Calculated properties

* low quartz (SiO<sub>2</sub>), (Zr<sub>Si</sub>–O<sub>i</sub>) defect complex, N↑ − N↓ equivalent to 2 μB at q = +2 and 1 μB at q = +1: DD-r2SCAN (remark: it has rearranged away from the named sites; one vibration describes it poorly; such values missed their lab check) dimensionless Huang–Rhys coupling constant S for the defect relaxing in charge state +2 from its charge +1 geometry 81, effective phonon energy ħΩ in charge state +2, along the +2/+1 configuration coordinate 31 meV, dimensionless Huang–Rhys coupling constant S for the defect relaxing in charge state +1 from its charge +2 geometry 54, effective phonon energy ħΩ in charge state +1, along the +2/+1 configuration coordinate 36 meV